DFT results

actinium oxybromide in P4/nmm, (100) surface, 10.7 Å film by r2SCAN meta-GGA → ionization energy 5.6 eV
BiSnAu₂In in C2/m, (001) surface, 8.1 Å film by SOGGA (remark: doubtful: this method may have relaxed the cell to another structure than the given one) → surface energy σ 0.5 J m-2
Hf₃SSe₃Te₂ in P3m1, Cl_S center, 1 in 4 by TM → D(E) averaged from about 0.4 eV below to about 0.4 eV above EF 0.272 states/eV per atom
AlY₄Se₂ in Cmcm, (110) surface, 7.6 Å film by GGA-PBEsol → work function φ 3.2 eV
Y2Pd6B in R-3m, (0001) surface, 9.3 Å film by mBEEF (remark: doubtful: it includes the strain energy of another functional's geometry) → surface energy σ 1.2 J m-2
barium holmium niobate in Fm-3m, (110) surface, 8.9 Å film by GGA-PBEsol → average nearest-neighbor distance 2.140 Å, geometric slab thickness excluding atomic radii 8.432 Å, shortest interatomic contact 1.837 Å
La2CoCuO6 in R-3, (11-20) surface, 8.2 Å film by r2SCAN meta-GGA (remark: doubtful) → ionization energy 5.6 eV
Al₂Ni₃Co₃Nb₄ in Pm by HSE06 hybrid DFT → calculated band gap 0.0 eV